Calculated properties

r2SCAN predicts that the recoil ejection of In from the surface of rearranged amorphous InGaZnO4 with OH (In recoil perpendicular to and away from the surface, site 2.19 Å below the outermost atom, 6 In–O surface bonds, cell area 1.16 nm², 0 K) (remark: a learned potential made the glass) has a mean length of its In-O bonds to the surface (before the kick) of 2.20 Å, a Bader charge of the kicked In (before the kick) of 1.96 e and a mean Bader charge of the O bonded to it (before the kick) of -1.30 e.
r2SCAN predicts that the recoil ejection of InF from the surface of fluorinated bixbyite-type In2O3(111) with a bridging F density of 3.4 nm⁻² (outward-normal kick to the whole InF group incl. shared ligands, 3 In-O, 2 In-F and 2 F-In bonds to the surface, In 1.50 Å below the highest atom, 1.78 nm² cell, 0 K) has a mean length of its In-O bonds to the surface (before the kick) of 2.11 Å, a mean length of its In-F bonds to the surface (before the kick) of 2.22 Å, a mean length of its F-In bonds to the surface (before the kick) of 2.38 Å, a In-F bond length within the group (before the kick) of 2.22 Å, a total Bader charge of the group (before the kick) of 1.22 e and a Bader charge of the kicked In (before the kick) of 2.00 e.